First-principles data

| Compound | Symmetry | Case | Functional | Remark | Result |
|---|---|---|---|---|---|
| Ru(0001), with a quarter layer of O in hcp hollows (2×2) | - | surface Ru atom (bonded to O and 9 Ru, and to Cl of the adsorbate; 1.1 Å below the adsorbate-free surface's top heavy atom; one of 6 alike) beside reacted GaCl3 (split into ClGa (on Ru) and 2 × Cl (on Ru)), coverage 0.99 per nm² | r2SCAN on r2SCAN+rVV10 geometries | other products may be lower | ground-state q_Bader(Ru) 0.35 e; final-state Bader charge of Ru, including the core-hole charge 0.02 e; spread of initial-state Ru 3d5/2 binding-energy shifts over like sites (maximum minus minimum) 0.05 eV |
| clean RuAl(110) surface | - | Ru atom (in C8H10O2Ru; bonded to 6 C, and to 2 Al of the surface) of reacted tricarbonyl(2,3-dimethylbutadiene)ruthenium (split into C8H10O2Ru (on Al and Ru) and CO (on Ru)), coverage 1.00 × 10¹⁴ cm⁻² | r2SCAN on r2SCAN+rVV10 geometries | other products may be lower | ground-state q_Bader(Ru) 0.07 e; final-state Bader charge of Ru, including the core-hole charge -0.19 e; Bader electrons gained by the adsorbate upon core-hole creation (overestimates the charge transfer) 0.91 |
| Nb4N3 | I4/mmm | Ru migration by the vacancy mechanism, on Nb's site, paired with a vacancy of Nb | r²SCAN | - | Bader charge on Ru at the saddle point 0.26 e; Ru magnetic moment at the saddle point 0.0 μB; saddle-point relaxation volume -5.5 Å³; d_min(Ru-N) at the TS 2.09 angstrom |
| extra Ru atom in PSG with P:Si = 1:8 | - | charge state 0, averaged over the lowest-energy site in each cell | r²SCAN | the glass is a bond-switching model | Bader charge on the Ru atom 0.62 e; total magnetization 2 μB |